First-principles data

The (0001) surface of Th₂CsP₃ (space group No. 164) was studied in r²SCAN, where its E_surf equals 0.40 J m⁻².
Within r²SCAN, Al₄La (space group No. 139) is found to have a charge-current spin polarization Pj (majority spin positive) of 0.00 %, a minimum plasma frequency over all directions of 4.89 eV, a largest principal plasma frequency of 5.29 eV, a ρ0λ of 13.6 10⁻¹⁶ Ω m², a resistivity × electron MFP, best axis of 11.3 10⁻¹⁶ Ω m² and a ρλ figure of merit along the least favorable axis of 15.2 10⁻¹⁶ Ω m².
VBO4 (space group P21/c) was studied in r²SCAN, where its calculated bandgap equals 3.34 eV.
Within r²SCAN, the (11-20) surface of Pb₃₀CsSe₃₀Br (space group No. 148) is found to have an E_surf of 0.30 J m⁻².